A C atom (in C10H24MoN3; bonded to 3 H and C; 2.3 Å above the adsorbate-free surface's top heavy atom; one of 3 alike) of the adsorbed product of the step O-H* + Mo(NtBu)2(NMe2)2 → O-Mo(NtBu)2(NMe2)* + HNMe2 on hydroxylated monoclinic HfO2(-111) surface (2.3 terminal OH/nm², 2.3 bridging OH/nm²) (coverage = 0.76/nm2) was studied in HSE06 ΔSCF on r2SCAN+rVV10 geometries (remark: not checked against measurements; the product may have lower forms), where its core-level C 1s binding-energy shift (relative to C bonded to 3 H and C in gaseous Mo(NtBu)2(NMe2)2) equals -0.45 eV.

Within RPBE ΔSCF on r2SCAN+rVV10 geometries, a C atom (in C2CoNO3; bonded to O and Co) of reacted Co(CO)3(NO) (split into C2CoNO3 (on Al and Ru) and CO (on Ru)) on bare RuAl(110) (coverage 1.00 per nm²) (remark: not checked against measurements; other products may be lower) is found to have a core-level C 1s binding-energy shift (relative to C bonded to O and Co in gaseous Co(CO)3(NO), after adding the adsorbate-free surface's work function) of -3.34 eV.

A C atom (in C8H21HfO4; bonded to 2 H, O and C; C-O 1.45 Å, C-C 1.51 Å) of reacted Hf(OEt)4 (turned into C8H21HfO4 (with H from the slab, on O)) on α-cristobalite SiO2(101) with 4.9 single silanols per nm² (coverage 0.61 per nm²) was studied in r2SCAN ΔSCF on r2SCAN+rVV10 geometries (remark: not checked against measurements; other products may be lower), where its core-level C 1s binding-energy shift (relative to C bonded to 2 H, O and C in gaseous Hf(OEt)4) equals 0.21 eV, its initial-state part of the C 1s shift (relative to C bonded to 2 H, O and C in gaseous Hf(OEt)4) equals 0.76 eV and its final-state (screening) part of the C 1s shift (relative to C bonded to 2 H, O and C in gaseous Hf(OEt)4) equals -0.55 eV.

A C atom (bonded to 3 H and C; C-C 1.50 Å; one of 3 alike) of intact adsorbed Si(OEt)4 on clean (0001) surface of ruthenium (coverage = 0.99/nm2) was studied in RPBE ΔSCF on r2SCAN+rVV10 geometries (remark: not checked against measurements; the hole is probably overscreened in this small cell), where its core-level C 1s binding-energy shift (relative to C bonded to 3 H and C in gaseous Si(OEt)4, after adding the adsorbate-free surface's work function) equals -0.22 eV.